Calculations on the (11-20) surface plane of Ag-Au-Cu-Sn compound AgAuCuSn [P3m1] (film thickness 8.4 Å) with r²SCAN+D3(BJ) (remark: doubtful) yield a density of states within about 0.2 eV of the Fermi energy of 0.305 states/eV per atom.
Calculations on the Fe-Ir compound Fe5Ir [Cmmm] with WC yield a density of states within about 0.2 eV of the Fermi energy of 0.891 states/eV per atom, an electron spin polarization in an energy window around EF of 22.20 % and a maximum atom-resolved spin moment of 2.530 μ_B.
With DFT-PBEsol, we obtain for the Cr-Ag compound CrAg8 [I4/mmm] a density of states within about 0.2 eV of the Fermi energy of 0.307 states/eV per atom, an electron spin polarization in an energy window around EF of -10.04 %, a G_Hill of 35.60 GPa, a Hill-averaged Young's modulus of 96.93 GPa, a c11 of 177.3 GPa and a c12 of 68.29 GPa.
With DFT-HSE06, we obtain for the (10-10) surface plane of Sr-Pd-Ga compound SrPd2Ga [P6_3/mmc] (film thickness 3.8 Å) a density of states within about 0.2 eV of the Fermi energy of 0.469 states/eV per atom.